First-principles data

bare β-Ga2O3(010), Si atom (in C6H16NSi; bonded to 2 H and N, and to 2 O of the surface) of reacted SiH3(NiPr2) (split into C6H16NSi (on Ga and O) and H (on Ga)), coverage 0.73 per nm² by PBEsol ΔSCF on r²SCAN+rVV10 geometries (remark: its lab check passed, but had no case like this; the surface is metastable, as it has a lower form; other products may be lower) => core-level Si 2p3/2 binding energy (from the vacuum level of the adsorbate-free surface, calibrated to one measured line) 107.76 eV
Co (cobalt) (space group P63/mmc), substrate-free layer, 0.79 nm thick, parallel to the (0001) plane, 4 atomic layers, with 9.6 H atoms/nm² adsorbed in an ordered layer on the top face, 300 K, current along [1-100] by RPBE on rescaled PBEsol geometries (remark: not checked against measurements) => ballistic conductance per width (Fermi level shifted by -0.2 eV) 10.4 G₀/nm, ballistic conductance per width (Fermi level shifted by -0.1 eV) 10.4 G₀/nm, ballistic conductance per width (Fermi level shifted by +0.1 eV) 12.1 G₀/nm, ballistic conductance per width (Fermi level shifted by +0.2 eV) 13.1 G₀/nm
acetone adsorbed on bare monoclinic ZrO2(-111), coverage 0.75 per nm², intact by r²SCAN+rVV10 (remark: a bond of the surface opens) => net Bader charge on the adsorbate -0.10 e, vacuum level shift on adsorption -0.19 eV
initially bare NbN(100) after substitution of 10.3 N per nm², each by 3 F, 0.78 nm² cell by r²SCAN+rVV10 (remark: a rebuilt layer, which a real surface needn't reach; the slab may be too thin) => work function 6.23 eV, change in work function from the unmodified surface 3.05 eV
near-interface N_O in an a-SiO2/a-InGaZnO4 stack, 3.0 Å into the amorphous InGaZnO4 from interface 1, at a site bonded to 1 Ga + 1 In + 2 Zn by hybrid DFT (HSE06) (remark: one site in one model; includes a wider rearrangement of the stack; not converged with the cell's size; its depth differs with its charge; this method missed its lab check) => effective correlation energy U (charge +1) 1.29 eV, effective correlation energy U (charge 0) -0.78 eV
aqueous conversion of [Mn(H3SiO4)(OH)(H2O)4] (octahedral, sextet, ligand bound by 1 O, protonated at O ×3) to [Mn(H3SiO4)(OH)(H2O)2] (tetrahedral, sextet, ligand bound by 1 O, protonated at O ×3), balanced by liquid water; ligand, in any protonation state: silicate by ωB97M-V/SMD//B3LYP-D4 with no outer waters (remark: not checked against measurements) => standard Gibbs energy change at 25 °C 13.8 kJ/mol
uncoated TiN(100) substrate, ordered monolayer of the phosphonic acid C11H26NO3P (R-PO(OH)2 → RPO3H* + ½ H2, R = 11-aminoundecyl), 3.2 molecules per nm², 2 per cell by r²SCAN+rVV10 on rev-vdW-DF2 geometries (remark: this kind of calculation missed its lab check; such changes were mostly too negative) => change in work function on coating -0.24 eV
amorphous ternary oxide containing gallium and zinc in a mole ratio of 2 to 1, O atom (bonded to 1 Ga and 2 Zn; 3.10 Å from the defect) at interstitial H (charge -1; as H on metal; nearest metals Ga at 1.6 Å, Zn at 2.1 Å, Zn at 2.8 Å, Ga at 2.9 Å and Zn at 3.5 Å) by HSE06 on r²SCAN geometries (remark: such values missed their lab check; a learned potential made the glass; usually not the lowest form at this charge; includes a lasting rearrangement of the glass) => quadrupole coupling C_Q of ¹⁷O 5.91 MHz
4H-silicon carbide (space group P63mc), pair made of a substitutional Ti impurity at the Si site and antisite C on the Si sublattice, 4H polytype, charge -1, spin 1/2, on the quasi-cubic site of Si and the quasi-cubic site of Si, about C1 symmetry, nucleus: Si with 4 C at 1.84 to 1.90 Å, 3.17 Å from the atom with the most spin by hybrid DFT (HSE06) (remark: the isotropic part lacks core polarization) => principal ²⁹Si hyperfine value (smallest in size) -29.0 MHz, principal ²⁹Si hyperfine value (middle in size) -29.3 MHz, principal ²⁹Si hyperfine value (largest in size) -33.2 MHz
Ga3AlP4 (space group P-43m), Bi on Ga's site, an ordered alloy by DD-RSH-CAM => zero phonon line (hole capture at charge 0) 1.23 eV, relaxation energy (hole capture at charge 0) 0.15 eV, mean phonon energy (hole capture at charge 0) 40 meV, lower bound on the Huang Rhys factor (hole capture at charge 0) 3.7, classical barrier to nonradiative capture (hole capture at charge 0) 2.02 eV, emission peak if radiative (hole capture at charge 0) 1.08 eV
gas-phase dissociative ionization e⁻ + YPhCl2 → YPhCl⁺ + Cl + 2 e⁻ by CCSD(T)//ωB97X-D3(BJ) (remark: not checked against measurements) => thermochemical threshold energy at 0 K 11.21 eV
amorphous ternary oxide containing indium and zinc in a mole ratio of 1 to 2, O atom (bonded to 2 In and 3 Zn; 2.53 Å from the defect) at interstitial H (charge -1; as H on metal; nearest metals Zn at 1.6 Å, In at 1.9 Å, Zn at 2.1 Å, Zn at 2.6 Å and Zn at 3.2 Å) by DFT (r2SCAN) (remark: not checked against measurements; a learned potential made the glass; usually not the lowest form at this charge; without the cell's charged background, about 0.2 eV higher per unit of positive charge; with the core hole its sign may differ) => initial-state O 1s binding-energy shift (relative to its element's mean in the defect-free film) -0.11 eV, initial-state O 1s binding-energy shift (relative to the same atom without the defect) -0.03 eV
amorphous SiO2 network, one HF molecule, at one cell's bottleneck, in a ring of 9 Si and 9 O atoms, centred 2.34 Å from the nearest atom of the undisturbed glass, closest contact H to O 1.68 Å by transition-state theory on r²SCAN+rVV10 (remark: not checked against measurements; a learned potential made the glass; uncertain by an order of magnitude or more; a real film may be far more permeable) => log10 of the permeability in mol/(m s Pa) (that cell's, dilute gas, 200 °C) -15.2, log10 of the permeability in mol/(m s Pa) (that cell's, dilute gas, 400 °C) -15.1, log10 of the permeability in mol/(m s Pa) (that cell's, dilute gas, 900 °C) -14.9
zinc-blende ZnSe (space group F-43m), Se vacancy defect, net spin 1 μB at charge +1 and 0 μB at charge 0 by DFT (r2SCAN) (remark: one charge is never the lowest (negative U); this method missed its lab check) => transition level above valence band (+1/0) 0.59 eV, transition level below conduction band (+1/0) 1.28 eV
amorphous ternary oxide containing indium and gallium in a mole ratio of 2 to 1, Ga atom (bonded to 5 O; 3.60 Å from the defect) at an O vacancy (charge 0; the missing O was bonded to 2 In and 2 Ga; nearest metals Ga at 1.6 Å, Ga at 1.7 Å, In at 2.6 Å, In at 2.8 Å and Ga at 3.4 Å) by DFT (r2SCAN) (remark: not checked against measurements; a learned potential made the glass; includes a lasting rearrangement of the glass; with the core hole its sign may differ) => initial-state Ga 1s binding-energy shift (relative to its element's mean in the defect-free film) -0.15 eV, initial-state Ga 1s binding-energy shift (relative to the same atom without the defect) -0.07 eV
the reaction MoCl5(g) + 39/4 SiH2I2(g) → MoSi2(s) + 5/4 SiCl4(g) + 13/2 SiHI3(g) + 13/2 H2(g) by RPBE//rev-vdW-DF2 (remark: this method missed its lab check, putting depositions too far uphill) => electronic reaction energy -4.13 eV, reaction free energy with each gas at 1 bar (200 °C) -5.41 eV, reaction free energy with each gas at 1 bar (300 °C) -5.63 eV, reaction free energy with each gas at 1 bar (400 °C) -5.87 eV
the first transition state in the aqueous cleavage of the Si-O bond of Si(OH)3-OSi(OH)3 (a cluster model of SiO2) by HF, 2 further explicit waters, etchant at 1 mol/L, associative path; at this point: Si-F forms and H transfer by ωB97M-V/SMD//B3LYP-D4 => Si-O Wiberg bond order (bond to the leaving group) 0.66, intrinsic atomic orbital charge on the central Si 1.92 e, intrinsic atomic orbital charge on the leaving O -1.03 e, Si-F Wiberg bond order (forming bond) 0.24
the second intermediate in the aqueous cleavage of the Si-Si bond of Si(SiH3)2F-SiH3 (a cluster model of silicon) by water (helped by H3PO4), 3 further explicit waters, etchant at 1 mol/L, associative path; at this point: with the bond broken and a new group on the center by B3LYP-D4/C-PCM => Si-Si distance (bond to the leaving group) 4.246 Å, Si-O distance (new bond) 1.652 Å, angle between the new bond and the bond to the leaving group 43 degrees
an O vacancy near the interface of amorphous SiO2 on β-Ga2O3(-201), 1.0 Å into the β-Ga2O3 from interface 1, at a site bonded to 3 Ga + 1 Si by TASK (remark: one site in one model; not converged with the cell's size; the same calculation in HSE06 missed its lab check) => transition level above valence band of β-Ga2O3 (+2/0) 3.08 eV
1T-hafnium disulfide (space group P-3m1), substitutional Cd impurity at the Hf site by DD-RSH-CAM (remark: a further charge may be stable) => highest stable charge 0.00 e, lowest stable charge -2 e
Hf0.5Zr0.5O2 in the tetragonal P42/nmc phase with 12.5% lanthanum and 6.25% molybdenum substitution on the cation sublattice, stress-free, one quasi-random Hf13Zr13La4Mo2O64 cell by r²SCAN+rVV10 (remark: not checked against measurements; the tetragonal cell is distorted, and is tetragonal only on average) => Hill bulk modulus 169 GPa, Hill shear modulus 52 GPa
outward diffusion of N at the Si-terminated tetragonal WSi2(112) surface, the most weakly bound atom of an adsorbed layer of 9.7 N atoms/nm² (8 per cell), with the others left on the surface, from its most stable site 2.15 to 4.3 Å deep to that up to 2.15 Å deep by r²SCAN+rVV10 on rescaled rev-vdW-DF2 geometries (remark: not checked against measurements; the layer reconstructs the surface, and other reconstructions may be lower) => overall barrier (without zero-point energy) 0.87 eV
amorphous As2Se3, reaction As-Se + HCl → As-Cl + H-Se of one molecule with one As-Se bond, at one 2.42 Å bond picked as typical, with the attacked As bonded to 3 Se, and the leaving Se to 2 As at an angle of 100° to the bond, at the transition state by r²SCAN+rVV10 (remark: a learned potential made the glass; a higher saddle may lie on the way) => Bader charge of the attacked As 0.68 e, Bader charge of the leaving Se -0.05 e, Bader charge of the molecule's Cl -0.57 e, Bader charge of the transferred H 0.01 e
amorphous In-Ga-Zn oxide (In:Ga:Zn = 2:1:3), O atom (bonded to 2 In and 2 Zn; 2.97 Å from the defect) at an O vacancy holding one H (charge +1; as H on metal; the missing O was bonded to 4 In; nearest metals In at 2.1 Å, In at 2.2 Å, In at 2.4 Å, In at 2.7 Å and Zn at 3.0 Å) by LAK on r²SCAN geometries (remark: such values missed their lab check; a learned potential made the glass) => quadrupole coupling C_Q of ¹⁷O -3.46 MHz